DFT results

compound & case & functional & remark & result \\
\hline
interstitial Cl in amorphous In-Ga oxide (In:Ga = 1:5) & at a site where it rests at charge -1 as a chloride ion, with Cl bonded to In at 2.58 Å, Ga at 2.65 Å, Fermi level at the conduction band minimum, against ½Cl2 & HSE06 (relaxed in HSE06) & a learned potential made the glass; not checked against measurements; one site in one model & E^f (q = -1) -0.57 eV \\
interstitial O near the interface of SiO2 on 4H-SiC(1-100) & 5.5 Å into the 4H-SiC from interface 2, bonded to 1 C + 1 Si at charge 0, bonded to 4 Si at charge -2 & r2SCAN meta-GGA & one site in one model; shallow levels aren't counted; its depth differs with its charge & trap charge state in equilibrium with E$_F$ at E$_v$ of 4H-SiC 0.00 e; defect charge state with the Fermi level at the conduction band edge of 4H-SiC -2 e \\